CrTi23O48 [Cm, No. 8] was studied in r²SCAN, where its theoretical band gap equals 0.91 eV.
Be2SnGe2As2Te [P-4m2, No. 115] was studied in G0W0 with spin-orbit coupling, where its theoretical band gap equals 0.53 eV.
Within r²SCAN, LiCaB9 [P4/mmm, No. 123] is found to have a theoretical band gap of 0.21 eV.
Within r2SCANh, BiTi2Ta(PO4)6 [R3, No. 146] is found to have a theoretical band gap of 3.01 eV.
Within HSE, RhSiTe [P2_1/c, No. 14] is found to have a theoretical band gap of 0.99 eV.
Within r2SCAN+D4, Pt3Bi4 [R-3m, No. 166] is found to have a theoretical band gap of 0.00 eV.
Within HSE, Sn3Br4F8 [P2_1/c, No. 14] is found to have a theoretical band gap of 2.79 eV.
TlMg7RhSn15O40 [P1, No. 1] was studied in HSE, where its theoretical band gap equals 1.89 eV.
CsLiB2C14 [P2/m, No. 10] was studied in r²SCAN, where its theoretical band gap equals 0.27 eV.
Pb16PdZr3Ti12O48 [P4mm, No. 99] was studied in r2SCANh, where its theoretical band gap equals 2.00 eV.
Within HSE, Li2Mo3S4 [P1, No. 1] is found to have a theoretical band gap of 2.16 eV.
Within HSE, Na2LiBa4AgTe4F4 [P222, No. 16] is found to have a theoretical band gap of 3.27 eV.
VNiPt2 [I4/mmm] was studied in r²SCAN, where its theoretical band gap equals 0.00 eV.
Within r2SCAN+U, Mg4NiMn2FeO8 [I4/mmm] is found to have a theoretical band gap of 1.76 eV.
Ga4As2O9 [P2/m, No. 10] was studied in HSE, where its theoretical band gap equals 4.29 eV.
Tl3In5(OH)16F8 [P-1, No. 2] was studied in HSE06+D3, where its theoretical band gap equals 3.28 eV.